[PBEsol] α-cristobalite SiO₂(101) slab bearing 4.9 single silanols (≡Si-OH) per square nanometer of surface, band of the bend of OH bonded to Si (mixed with the Si-O stretch of OH bonded to Si; motion of the slab's own bonds; one mode per cell) at the reacting site before the step O-H* + BCl3 → O-BCl2* + HCl, cell covering 1.6 square nanometres (remark: not checked against measurements; rough, from few k-points): IIR per cell (in-plane, x + y) = 110 km/mol
[PBEsol] amorphous InGaZnO₄ surface carrying 6.9 × 10¹⁴ OH/cm², band of the O-H stretch of hydrogen-bonded OH bonded to two Zn (one mode per cell) at the reacting site after the step O-H* + AlMe3 → O-AlMe2* + CH4, cell covering 1.2 square nanometres (remark: not checked against measurements; one small patch, and a learned potential made the glass; the product may have lower forms; rough, from few k-points): IIR per cell (in-plane, x + y) = 480 km/mol
[PBEsol] clean Si(001)-2×1, with its top two layers of Ge, band of the bend of GeH bonded to three Ge (2 modes per cell) at the reacting site after the step AsH3(g) → AsH2* + H* (at the two atoms of one dimer (bare Ge and bare Ge)), 2.4 nm² cell (remark: not checked against measurements; the product may have lower forms; rough, from few k-points): IIR per cell (in-plane, x + y) = 920 km/mol
[HSE06-D3(BJ)] β-Si₃N₄(0001) (NH₂: 6.0 nm⁻², NH: 6.0 nm⁻²), band of the rock of NH2 bonded to Si (one mode per cell) at the reacting site after the step N-H* + SiMe3Cl → N-SiMe2Cl* + CH4, cell covering 1.5 square nanometres (remark: not checked against measurements; the product may have lower forms): IIR per cell (E ⊥ surface) = 11 km/mol